Compound  Space group  Case  Functional  Remark  Result
BiInLi2Te4  P2/m  -  BEEF-vdW  -  cell volume per atom 29.4 Å3/atom
NaRbTe  P-62m  -  r²SCAN  -  cell volume per atom 40.8 Å3/atom
MgGeP2O8  C2/m  -  WC  -  electron effective mass m* 0.58 m0
SnZrS3Te  P3m1  -  SCAN+rVV10  -  mean density of states in a window of roughly ±0.2 eV centred on EF 0.273 states/eV per atom
HfSi3C4  P-4m2  -  mBEEF  -  formation enthalpy -0.19 eV per atom
CaFI  P4/nmm  -  AK13  -  mean clamped-ion dielectric constant 3.122; orientationally averaged refractive index in the long-wavelength limit 1.767; optical anisotropy Δn (ne − no) -0.150
Be2Li3NaS4  Cm  -  HSE  -  calculated band gap Eg 5.07 eV
SnMgPb2S4  P2/m  -  HSE  -  calculated lowest direct band-gap energy E_dir 0.187 eV
AlBaSr2  P4mm  -  HSE  -  c13 10.76 GPa; c33 21.63 GPa; c44 12.80 GPa; Poisson's ratio (Hill) 0.211; polycrystalline P-wave velocity 3.151 km s⁻¹; polycrystalline transverse sound velocity 1.907 km s⁻¹
AuAg2Zn  I-4m2  on the lattice of AuCu2Zn  r²SCAN  -  mean density of states in a window of roughly ±0.2 eV centred on EF 0.240 states/eV per atom; mean Fermi speed 13.49 10⁵ m/s; isotropically averaged Drude plasma energy 9.449 eV; in-plane Drude plasma frequency 9.098 eV; Drude ħω_p (c-axis component) 10.11 eV; orientation-averaged ρλ product 7.789 10⁻¹⁶ Ω m²
ZnCaBa  P4/mmm  -  PET-MAD-S 1.6 (machine-learned potential)  without LO-TO splitting  highest optical phonon frequency at Γ 161 cm-1
K2NiF4-type dicalcium silicate  -  uniaxial [110] strain of +2.4%, laterally clamped  HSE  -  calculated band gap Eg 6.17 eV
TaNO  C2/m  -  GGA-PBEsol  -  static dielectric constant κ 36.1
CoZr5  P4/mmm  -  PET-OMat-S (machine-learned potential)  -  lowest zone-center optical phonon frequency (negative if imaginary) 50.52 cm-1
CdSc2  Cmcm  -  PET-OMat-S (machine-learned potential)  without LO-TO splitting  highest optical phonon frequency at Γ 232 cm-1
ZnSb2Se  R3m  at the lattice parameters of ZnSb2Te  rVV10  -  lowest zone-center optical phonon frequency (negative if imaginary) 30.74 cm-1
IrZrLiSi  F-43m  -  HSE  -  calculated lowest direct band-gap energy E_dir 2.805 eV; hole effective mass (harmonic mean over directions) 0.607 m0; G_VRH 86.76 GPa; polycrystalline Young's modulus (Hill) 223.7 GPa; c11 259.8 GPa; c12 135.3 GPa
rutile osmium dioxide  -  shear strain of +5.4% between the [110] and [001] directions  HISS  -  mean density of states in a window of roughly ±0.2 eV centred on EF 0.120 states/eV per atom
Al2AgTi  P4mm  -  OFR2  -  mean density of states in a window of roughly ±0.2 eV centred on EF 0.504 states/eV per atom; mean Fermi speed 4.017 10⁵ m/s
WRuO5  Amm2  -  PET-MAD-S 1.6 (machine-learned potential)  -  lowest zone-center optical phonon frequency (negative if imaginary) 75.14 cm-1
Li2NaO9  Imm2  -  LAK  doubtful: it includes the strain energy of another functional's geometry  formation enthalpy -0.67 eV per atom
Zn6ScMg2  P6/mmm  -  DFT-LDA  -  cell volume per atom 15.8 Å3/atom
Co2SrAs2  I4/mmm  -  BEEF-vdW  -  formation enthalpy -0.57 eV per atom
CaAs2N4  Cc  -  GGA-PBEsol  -  G_VRH 40.00 GPa; polycrystalline Young's modulus (Hill) 101.2 GPa; Γ-point frequency of the computational cell's topmost phonon branch 966.3 cm-1; Poisson's ratio (Hill) 0.265; polycrystalline P-wave velocity 5.412 km s⁻¹; polycrystalline transverse sound velocity 3.061 km s⁻¹